Computed values

Within DFT (r2SCAN), Pd2Pt2La4As3P (C2, no. 5) (+1% biaxial strain in the (001) plane) (remark: doubtful) is found to have an energy relative to the unstrained cell of 3.325 meV/atom.
karrooite (MgTi2O5) (Cmcm) (+1.6% biaxial strain in the (010) plane) was studied in DFT (r2SCAN), where its energy relative to the unstrained cell equals 5.185 meV/atom and its mean in-plane stress, positive in tension equals 4.755 GPa.
Within hybrid DFT (HSE06), the cobalt nickel nitride Co4Ni4N (I4/mmm, no. 139) (+3.6% uniaxial strain along [001]) (remark: doubtful) is found to have an energy relative to the unstrained cell of 8.843 meV/atom and a uniaxial stress, positive in tension of 7.347 GPa.
the Mg-Au-Ga compound MgAu2Ga (Fm-3m, no. 225) (+0.8% biaxial strain in the (001) plane) was studied in mBEEF (remark: doubtful: the k-mesh, or the interpolation on it, may be too coarse), where its energy relative to the unstrained cell equals 0.174 meV/atom and its mean in-plane stress, positive in tension equals 0.648 GPa.
the Pt-Pd-Ag-Au compound PtPd4Ag3Au (Imm2, no. 44) (+1.12% shear strain between [001] and [100]) was studied in MACE-MPA-0 (machine-learned potential), where its energy relative to the unstrained cell equals 0.420 meV/atom and its shear stress equals 0.728 GPa.
Within SevenNet-l3i5+D3(BJ) (machine-learned potential), GaInPSb (R3m, no. 160) (-1.5% uniaxial strain along [11-20]) is found to have an energy relative to the unstrained cell of 0.967 meV/atom and a uniaxial stress, positive in tension of -0.763 GPa.
K2Li2HfS4 (C2/m) (+3.38% shear strain between [010] and [001]) was studied in DFT (PBEsol), where its energy relative to the unstrained cell equals 1.145 meV/atom and its shear stress equals 0.519 GPa.
Within PET-OMat-S (machine-learned potential), the lead iron niobium oxide Pb2FeNbO6 (Fm-3m, no. 225) (+2.4% uniaxial strain along [110]) (remark: not the ground state) is found to have an energy relative to the unstrained cell of 4.379 meV/atom and a uniaxial stress, positive in tension of 3.052 GPa.
Al2In4P5As (P3m1, no. 156) (-1.6% biaxial strain in the (0001) plane) was studied in GFN1-xTB (tight binding), where its energy relative to the unstrained cell equals 4.853 meV/atom and its mean in-plane stress, positive in tension equals -1.973 GPa.
Within PET-OMAD-S (machine-learned potential), CrB-type VB (-3% uniaxial strain along [010]) is found to have an energy relative to the unstrained cell of 14.60 meV/atom and a uniaxial stress, positive in tension of -18.33 GPa.
Within PET-OMAD-S (machine-learned potential), the titanium vanadium germanide Ti4VGe3 (I4/mcm, no. 140) (+1.2% uniaxial strain along [110]) is found to have an energy relative to the unstrained cell of 1.645 meV/atom and a uniaxial stress, positive in tension of 2.917 GPa.
Within MS-PBEl, Ag6GeSO8 (I41/amd) (+1% biaxial strain in the (001) plane, other dimensions held) is found to have an energy relative to the unstrained cell of 0.733 meV/atom and a mean in-plane stress, positive in tension of 1.289 GPa.
Zr3Ir2Cu (Cmmm) (-4.5% uniaxial strain along [001]) was studied in DFT (PBEsol) (remark: doubtful), where its energy relative to the unstrained cell equals 9.384 meV/atom.
CsHBr2 (I4/mcm) (+2.25% shear strain between [110] and [001]) was studied in DFT (r2SCAN), where its energy relative to the unstrained cell equals 0.257 meV/atom and its shear stress equals 0.106 GPa.
C18H4Cl4As4S4 (P-1) (+3% uniaxial strain along [001]) was studied in r²SCAN+D3(BJ), where its energy relative to the unstrained cell equals 1.581 meV/atom and its uniaxial stress, positive in tension equals 1.123 GPa.
Within PET-OMAD-S (machine-learned potential), HgCdSSe (Ima2, no. 46) (+3% biaxial strain in the (001) plane) is found to have an energy relative to the unstrained cell of 5.445 meV/atom and a mean in-plane stress, positive in tension of 1.105 GPa.
Within DFT (r2SCAN), Gd2S3-type Y2O3 (-0.8% biaxial strain in the (001) plane) is found to have an energy relative to the unstrained cell of 1.745 meV/atom and a mean in-plane stress, positive in tension of -2.532 GPa.
Within hybrid DFT (HSE06), IrSi (P21/c) (+2.4% biaxial strain in the (001) plane, other dimensions held) is found to have an energy relative to the unstrained cell of 27.06 meV/atom and a mean in-plane stress, positive in tension of 12.43 GPa.
the Co-Pt-Ni compound Co2Pt2Ni3 (C2/m, no. 12) (+2.4% uniaxial strain along [010], other dimensions held) was studied in EAM (force field), where its energy relative to the unstrained cell equals 4.966 meV/atom and its uniaxial stress, positive in tension equals 5.531 GPa.
the Ni-Cu-Al compound Ni6Cu5Al (Immm, no. 71) (+2% uniaxial strain along [010], other dimensions held) was studied in PET-OMat-S (machine-learned potential), where its energy relative to the unstrained cell equals 2.815 meV/atom and its uniaxial stress, positive in tension equals 3.932 GPa.
Within DFT-LDA, ε-MoO3 (-1% biaxial strain in the (001) plane) is found to have an energy relative to the unstrained cell of 2.504 meV/atom and a mean in-plane stress, positive in tension of -3.385 GPa.
the indium gallium aluminum antimonide InGaAlSb3 (Cm, no. 8) (-1.5% uniaxial strain along [001]) was studied in hybrid DFT (HSE06), where its energy relative to the unstrained cell equals 1.195 meV/atom and its uniaxial stress, positive in tension equals -0.823 GPa.
Within DFT (r2SCAN), beta-BaB2O4 (+2% uniaxial strain along [0001]) is found to have an energy relative to the unstrained cell of 0.780 meV/atom and a uniaxial stress, positive in tension of 0.881 GPa.
Within PET-OMat-S (machine-learned potential), the tantalum niobium arsenide TaNbAs2 (Imm2, no. 44) (+2.4% biaxial strain in the (001) plane, other dimensions held) is found to have an energy relative to the unstrained cell of 25.28 meV/atom and a mean in-plane stress, positive in tension of 9.001 GPa.